First-principles data

## a-Ga2O3, Ga atom (neighbours O at 1.84, 1.88 and 1.98 Å; H at 1.61 and 1.78 Å; nearest metal Ga at 3.06 Å; 1.58 Å from the defect) at an O vacancy holding two H (charge 0; as two H on metals; the missing O was bonded to 3 Ga; nearest metals Ga at 1.6 Å, Ga at 2.0 Å, Ga at 2.1 Å, Ga at 3.0 Å and Ga at 3.6 Å)
DFT-r2SCAN results
remark: not checked against measurements; a learned potential made the glass; with the core hole its sign may differ
initial-state chemical shift of the Ga 1s binding energy from its mean in the defect-free film: 0.15 eV
initial-state ΔBE(Ga 1s) vs. the same atom without the defect: 0.26 eV

## In-Ga-O in the amorphous phase (In:Ga at. ratio 1:5), Ga atom (bonded to 5 O; 3.46 Å from the defect) at interstitial H (charge -1; as H on metal; nearest metals Ga at 1.5 Å, Ga at 2.7 Å, Ga at 2.8 Å, Ga at 2.9 Å and Ga at 3.1 Å)
DFT-r2SCAN results
remark: not checked against measurements; a learned potential made the glass; usually not the lowest form at this charge; without the cell's charged background, about 0.2 eV higher per unit of positive charge; with the core hole its sign may differ
initial-state chemical shift of the Ga 1s binding energy from its mean in the defect-free film: 0.05 eV
initial-state ΔBE(Ga 1s) vs. the same atom without the defect: 0.01 eV

## Ga-Zn-O in the amorphous phase (Ga:Zn at. ratio 5:1), Ga atom (neighbours O at 1.80, 1.81 and 1.87 Å; H at 1.67 Å; nearest metal Ga at 2.76 Å; 1.67 Å from the defect) at an O vacancy holding one H (charge +1; as H on metal; the missing O was bonded to 3 Ga; nearest metals Ga at 1.7 Å, Ga at 1.8 Å, Ga at 2.6 Å, Ga at 3.3 Å and Ga at 3.4 Å)
DFT-r2SCAN results
remark: not checked against measurements; a learned potential made the glass; includes a lasting rearrangement of the glass; without the cell's charged background, about 0.2 eV higher per unit of positive charge; with the core hole its sign may differ
initial-state chemical shift of the Ga 1s binding energy from its mean in the defect-free film: 0.82 eV
initial-state ΔBE(Ga 1s) vs. the same atom without the defect: 0.74 eV

## In-Ga-O in the amorphous phase (In:Ga at. ratio 1:2), Ga atom (bonded to 4 O; 2.86 Å from the defect) at an O vacancy (charge +2; the missing O was bonded to 3 In and 1 Ga; nearest metals Ga at 2.3 Å, In at 2.3 Å, In at 2.4 Å, In at 2.7 Å and Ga at 2.9 Å)
DFT-r2SCAN results
remark: not checked against measurements; a learned potential made the glass; without the cell's charged background, about 0.2 eV higher per unit of positive charge; with the core hole its sign may differ
initial-state chemical shift of the Ga 1s binding energy from its mean in the defect-free film: 0.23 eV
initial-state ΔBE(Ga 1s) vs. the same atom without the defect: 0.13 eV

## amorphous phase of In-Ga-Zn-O with 1:4:1 cation stoichiometry, Ga atom (bonded to 5 O; 3.39 Å from the defect) at interstitial H (charge +1; as a hydroxyl; nearest metals Ga at 2.3 Å, In at 2.8 Å, Ga at 3.0 Å, Zn at 3.1 Å and Ga at 3.2 Å)
DFT-r2SCAN results
remark: not checked against measurements; a learned potential made the glass; includes a lasting rearrangement of the glass; without the cell's charged background, about 0.2 eV higher per unit of positive charge; with the core hole its sign may differ
initial-state chemical shift of the Ga 1s binding energy from its mean in the defect-free film: -0.07 eV
initial-state ΔBE(Ga 1s) vs. the same atom without the defect: 0.01 eV